Calculated properties

Task: estimate the LAK result for cubic CaTiO₃ (6 GPa).
Answer: CBM effective mass 0.61 m_e